At the DFT-r2SCAN level, RbLaFe4As4 (P4/mmm, tetragonal) shows a volume per atom of 20.9 Å³/atom.